We ran r2SCAN on a Ga_Nb center in Ba₂LaNbO₆ (space group C2/m) (1 of 4 replaced) and found that its ΔE_sub is 8.37 eV. We ran PET-OMat-S (machine-learned potential) on a Ta_Y center in B₄Y (space group P4/mbm) (1 of 8 replaced) and found that its ΔE_sub is 3.68 eV. When Ni substituting for Co in SrCo2C2 (space group I4/mmm) (1 in 10) is calculated with AM05 (remark: doubtful: it includes the strain energy of another functional's geometry), the ΔE_sub is 0.65 eV. When a Bi_Ta center in α-CTa₂ (space group P3̄m1) (1 of 18 replaced) is calculated with HSE06, the ΔE_sub is 5.87 eV.